At the r2SCAN+rVV10 level, SnO (Fm-3m) shows a relative energy per atom vs. the Cmce (form 1) polymorph of 438.5 meV per atom.